Calculated properties

Within GGA-PBE, Al2PAs (R3m) is found to have a direction-averaged hole mass m$_{h}$ (harmonic mean) of 0.286 m_0.
Within GGA-PBEsol, ordered Mg$_{0.25}$Hg$_{0.25}$Zn$_{0.5}$Te (P-4m2) ([100] axis strained uniaxially by -1.5%) is found to have a direction-averaged hole mass m$_{h}$ (harmonic mean) of 0.156 m_0.
Cd1 Mg1 O3 Zn1 (P3m1) (under biaxial strain of +2% in the (11-20) plane) was studied in PBE+D3(BJ), where its direction-averaged hole mass m$_{h}$ (harmonic mean) equals 1.086 m_0.
Li1 Na1 O6 Ta1 V1 (R3) was studied in GGA-PBE, where its direction-averaged hole mass m$_{h}$ (harmonic mean) equals 2.580 m_0.
Within r²SCAN, TiSiC2 (R3m) (+2% biaxial strain in the (0001) plane) is found to have a direction-averaged hole mass m$_{h}$ (harmonic mean) of 1.344 m_0, a strain energy per atom of 11.65 meV/atom and an average of the two in-plane principal stresses (tension taken as positive) of 7.688 GPa.
Within GGA-PBEsol, O16 Pb2 Zr7 (R-3) (remark: doubtful) is found to have a direction-averaged hole mass m$_{h}$ (harmonic mean) of 1.017 m_0.
hexagonal BN (under biaxial strain of -1% in the (0001) plane) was studied in rev-vdW-DF2 (remark: doubtful), where its direction-averaged hole mass m$_{h}$ (harmonic mean) equals 1.148 m_0.
O6 Pb1 Sr1 Ti2 (I-42m) (+1% biaxial (001) strain at constant perpendicular cell length) was studied in GGA-PBEsol (remark: doubtful), where its direction-averaged hole mass m$_{h}$ (harmonic mean) equals 1.684 m_0.
Sn2GeSi3N8 (Pm) was studied in GGA-PBEsol (remark: doubtful), where its direction-averaged hole mass m$_{h}$ (harmonic mean) equals 1.665 m_0.
Within GGA-PBE, Al2 Ga1 N3 (Pm) (under uniaxial strain of +1% in the [010] direction, other dimensions fixed) is found to have a direction-averaged hole mass m$_{h}$ (harmonic mean) of 0.598 m_0, a strain energy per atom of 1.212 meV/atom and a uniaxial stress σ (positive in tension) of 3.667 GPa.
Within MS2, Al1 As2 Ga2 Sb1 (Cm) is found to have a direction-averaged hole mass m$_{h}$ (harmonic mean) of 0.151 m_0.
Ba2BiTaO6 (Amm2) was studied in GGA-PBEsol (remark: doubtful), where its direction-averaged hole mass m$_{h}$ (harmonic mean) equals 0.203 m_0.
Ge1 Mg3 O4 (Cmmm) was studied in GGA-PBE (remark: doubtful), where its direction-averaged hole mass m$_{h}$ (harmonic mean) equals 1.192 m_0.
Within DFT-LDA, Ga6P5As (C222) is found to have a direction-averaged hole mass m$_{h}$ (harmonic mean) of 0.179 m_0.
Within PBE+D3, 2H-AgGaO$_{2}$ (under biaxial strain of -2.4% in the (0001) plane) is found to have a direction-averaged hole mass m$_{h}$ (harmonic mean) of 1.300 m_0.
Within r2SCAN+rVV10, monoclinic Ag$_{3}$VO$_{4}$ (under biaxial strain of -2.25% in the (001) plane) is found to have a direction-averaged hole mass m$_{h}$ (harmonic mean) of 1.221 m_0.
Within DFT-LDA, ordered Sn$_{0.5}$Si$_{0.5}$O$_{2}$ (P-42$_{1}$m) (constrained to the SnGeO$_{4}$ lattice) is found to have a direction-averaged hole mass m$_{h}$ (harmonic mean) of 1.604 m_0.
Within GGA-PBEsol, N2 Si1 Zn1 (R3m) is found to have a direction-averaged hole mass m$_{h}$ (harmonic mean) of 0.533 m_0.
ordered Ge$_{0.5}$Si$_{0.5}$O$_{2}$ (Cmmm) (3 GPa) was studied in DFT-LDA, where its direction-averaged hole mass m$_{h}$ (harmonic mean) equals 1.232 m_0.
An atomically thin sheet of Ga1 Se1 (constrained to the GaTe lattice) was studied in PBE+D3, where its direction-averaged hole mass m$_{h}$ (harmonic mean) equals 2.337 m_0.
Ga1 In1 Mg3 O6 (R3m) was studied in GGA-PBE (remark: doubtful), where its direction-averaged hole mass m$_{h}$ (harmonic mean) equals 2.286 m_0.
Within GGA-PBEsol, Al2 Ba1 Hf1 O6 (Imm2) is found to have a direction-averaged hole mass m$_{h}$ (harmonic mean) of 1.095 m_0.
Within PBE+D3(BJ), Al2Ga6Te3Se3S2 (Pm) (at 1.5 GPa) is found to have a direction-averaged hole mass m$_{h}$ (harmonic mean) of 0.233 m_0.
Within GGA-PBEsol, Mg1 O4 Sn1 Zn1 (Imma) (1.5 GPa) (remark: doubtful) is found to have a direction-averaged hole mass m$_{h}$ (harmonic mean) of 1.544 m_0.
O4 Si1 Ti1 (Cmmm) was studied in PW91, where its direction-averaged hole mass m$_{h}$ (harmonic mean) equals 1.798 m_0.
Within GGA-PBE, brookite TiO2 (Pbca) (+3% uniaxial strain along [010], other dimensions held) is found to have a direction-averaged hole mass m$_{h}$ (harmonic mean) of 1.504 m_0, a strain energy per atom of 8.094 meV/atom and a uniaxial stress σ (positive in tension) of 8.214 GPa. Measurements on unstrained TiO2 (anatase, I41/amd) find a hole mass of 0.8 m_e.
Al3 O6 Y1 (R3) was studied in GLLB-SC, where its direction-averaged hole mass m$_{h}$ (harmonic mean) equals 1.289 m_0.
Within DFT-LDA, Al2 Ga1 In3 N6 (P3m1) (remark: doubtful: the gap is so narrow that the bands may be inverted) is found to have a direction-averaged hole mass m$_{h}$ (harmonic mean) of 0.305 m_0.
Hf1 O4 Si1 (Ima2) (under uniaxial strain of +1% in the [100] direction, other dimensions fixed) was studied in GGA-PBE (remark: doubtful), where its direction-averaged hole mass m$_{h}$ (harmonic mean) equals 2.342 m_0.
Within GGA-PBEsol, B4 Ga1 P5 (Cm) (+2.4% biaxial (001) strain at constant perpendicular cell length) is found to have a direction-averaged hole mass m$_{h}$ (harmonic mean) of 0.313 m_0, a strain energy per atom of 15.99 meV/atom and an average of the two in-plane principal stresses (tension taken as positive) of 7.931 GPa.
C1 O4 Sn1 (C2/m) was studied in r²SCAN (remark: doubtful), where its direction-averaged hole mass m$_{h}$ (harmonic mean) equals 2.338 m_0.
Within DFT-LDA, Ge1 O2 Zn1 (P3m1) is found to have a direction-averaged hole mass m$_{h}$ (harmonic mean) of 0.941 m_0.